DFT results

At the PBEsol level, SnCdNa₂S₄ (100) [I4̄, no. 82] (film thickness 12.9 Å) shows an electron affinity of 4.07 eV.

According to rVV10, TaSnTiS₆ [Cm, no. 8] has a density of states within about 0.2 eV of the Fermi energy of 0.309 states/eV per atom, a shear modulus (VRH average) of 23.89 GPa, an E_Hill of 59.40 GPa and a polycrystalline Poisson's ratio ν (Hill average) of 0.243.

According to HSE06, TlMoO₄ [Cmmm, no. 65] (remark: doubtful) has a computed bandgap of 1.12 eV.

At the r2SCAN+rVV10 level, Cd₇ZnS₂Se₄Te₂ [Imm2, no. 44] (remark: doubtful: it includes the strain energy of another functional's geometry) shows a formation energy per atom of -0.65 eV per atom.

At the N12 level, Ga₂ZnAuBa [I4̄m2, no. 119] shows a density of states within about 0.2 eV of the Fermi energy of 0.633 states/eV per atom.

At the r2SCAN level, the (0001) surface plane of TiAl (titanium aluminide) [R3̄m, no. 166] (film thickness 9.1 Å) shows a density of states within about 0.2 eV of the Fermi energy of 0.408 states/eV per atom.

At the HSE06 level, Y2PdAs2 [P63mc] shows a density of states within about 0.2 eV of the Fermi energy of 0.137 states/eV per atom.

At the r2SCAN level, Cd6ZnS7 [I-4m2] shows a computed largest energy gap near the Fermi level of 1.620 eV and a computed E_LUMO − E_HOMO of 1.620 eV.

According to HSE06, N on the S site in AgSbS [Pnma, no. 62] (1 out of 8) has a ΔE_sub of 3.46 eV.

According to PBEsol, Si on the C site (5-fold site) in Hf₂Al₂Ti₂C₅ [R3̄m, no. 166] (1 out of 15) (remark: doubtful: the cells may differ in a second way, such as a distortion that only some of them made, so their differences needn't come from the stated change) has a ΔE_sub of 0.92 eV.

At the HSE06+D3(BJ) level, Al on the Ti site in SnTiS₄ [P3̄m1, no. 164] (doped with 12.5% aluminum) shows a computed largest energy gap near the Fermi level of 0.601 eV and a computed E_LUMO − E_HOMO of 0.000 eV.

According to r2SCAN+rVV10, In₂AuNi₂ (100) [P4/mbm, no. 127] (film thickness 3.4 Å) has a density of states within about 0.2 eV of the Fermi energy of 0.778 states/eV per atom.

According to PBEsol+DMFT, Pt₅Fe₂Ge [Pbam, no. 55] has a highest long-lived on-site d-electron moment in the paramagnetic (PM) phase of 2.808 μ_B and a largest instantaneous d-shell magnetic moment of 2.949 μ_B.

At the r2SCAN+D3(BJ)-ATM level, a neutral P vacancy defect (site 7 of 7) in AlGaIn₅P₇ [R3m, no. 160] (42-atom supercell) (remark: doubtful: the moment doesn't fit the electron count, so bands are partly filled on this k-mesh) shows a net spin magnetisation per cell of 0.875 μ_B and a maximum spin magnetic moment on a single atom of 0.096 μ_B.

At the PBEsol level, Al₂CuNiRu [I4mm, no. 107] shows a frequency of the lowest Γ-point optical mode (negative values denote imaginary frequencies) of 143.4 cm⁻¹.

At the SCAN level, N on the O site (site 1 of 4) in NbTaLa₂O₈ [C2, no. 5] (1 out of 16) (remark: doubtful: it includes the strain energy of another functional's geometry) shows a ΔE_sub of 5.27 eV.